First-principles data

1. TaVRh6 in P4/mmm, neutral vanadium on the Ta site, supercell size: 32 atoms: r2SCAN density of states within about 0.4 eV of the Fermi level 0.626 states/eV per atom